{"compound": "SnPt2S4Se2", "space_group": "P3m1, No. 156", "system": "neutral S vacancy (site 2 of 4), supercell of 36 atoms", "method": "HSE06+D3", "calculated maximum bandgap in the neighbourhood of the Fermi energy [eV]": 0.366, "calculated energy gap between occupied and unoccupied states [eV]": 0.366}
{"compound": "BaSiF6", "space_group": "R-3m", "system": "(11-20) surface, 14.4 Å film", "method": "HSE06", "IP [eV]": 10.4}
{"compound": "TiNb5CoNi5", "space_group": "Imm2, No. 44", "method": "PET-OMat-S (machine-learned potential)", "V/N [A^3/atom]": 14}
{"compound": "HfPdCu", "space_group": "I4mm", "system": "(110) surface, 11.9 Å film", "method": "r2SCAN+SOC", "electronic DOS in a window of about ±0.2 eV centered on the Fermi energy [states/eV per atom]": 0.485}
{"compound": "Nb2Mo2AlC3", "space_group": "P63/mmc, No. 194", "system": "substitutional Cd on the Al site, Cd doping level: 25%", "method": "HSE06", "electronic DOS in a window of about ±0.4 eV centered on the Fermi energy [states/eV per atom]": 0.331}
{"compound": "SrCaCr2O8", "space_group": "I-4m2, No. 119", "system": "neutral Cr vacancy (site 1 of 2), supercell size: 36 atoms, reference: pure elements", "method": "PBEsol", "energy of formation [eV]": 15.5}
{"compound": "Hf5N4", "space_group": "R-3m", "system": "Ta substituting for Hf (site 1 of 3), 1 in 20", "method": "HSE03", "remark": "doubtful: the average over energy may be far from the value at the Fermi level itself, and can even change the other way", "electronic DOS in a window of about ±0.4 eV centered on the Fermi energy [states/eV per atom]": 0.374}
{"compound": "Ge6SiC", "space_group": "P1, No. 1", "method": "PBEsol", "unit cell dimension a [Å]": 3.753, "cell parameter along the b axis [Å]": 6.562, "c lattice constant [Å]": 6.588}
{"compound": "WInO4", "space_group": "P21/c, No. 14", "system": "(001) surface plane, 10.6 Å thick", "method": "MS1", "remark": "doubtful: it includes the strain energy of another functional's geometry", "specific surface energy [J m⁻²]": 0.4}
{"compound": "wolframite-type scandium tantalate", "system": "(110) surface plane, 3.7 Å thick", "method": "HSE03", "IP [eV]": 7.8}
{"compound": "PtAl3", "space_group": "Cmcm", "system": "neutral Al vacancy (12-fold site), 32-atom cell", "method": "HSE12", "electronic DOS in a window of about ±0.4 eV centered on the Fermi energy [states/eV per atom]": 0.236}
{"compound": "La2Rh4AlGe3", "space_group": "P-4m2, No. 115", "system": "neutral Ge vacancy (4-fold site), supercell of 30 atoms", "method": "r2SCAN", "mean outward relaxation of the nearest neighbours around the defect [Å]": -0.652, "largest host-atom relaxation distance [Å]": 0.654}
{"compound": "RhNi5In3Sn3", "space_group": "Pmm2, No. 25", "method": "r2SCAN", "electronic DOS in a window of about ±0.4 eV centered on the Fermi energy [states/eV per atom]": 0.470}
{"compound": "GeO2", "space_group": "Pna21", "system": "(010) surface, 14.3 Å film", "method": "HSEsol", "calculated band gap [eV]": 4.0, "measured": "bulk GeO2 (rutile, P42/mnm): band gap 4.68 eV"}
{"compound": "La2GeI2", "space_group": "R-3m", "system": "sheet, 3 layers", "method": "r2SCAN+D3(BJ)", "remark": "doubtful", "hole effective mass (harmonic mean over directions) [m0]": 0.433}
{"compound": "NiBi (nickel bismuthide)", "space_group": "Cmcm, No. 63", "system": "(100) surface plane, 7.4 Å thick", "method": "HSE06", "calculated band gap [eV]": 0.0, "measured": "bulk NiBi (B8_1, P63/mmc): band gap 0 eV (a metal, no gap)"}